DFT results

When Ca$_6$AlPbO$_2$ (space group Fm$\bar{3}$m, no. 225) is calculated with LAK (remark: doubtful: it includes the strain energy of another functional's geometry), the E$_{mix}$ (ref. Ca$_3$AlO and Ca$_3$PbO, both Pm$\bar{3}$m) is 8.428 meV/atom.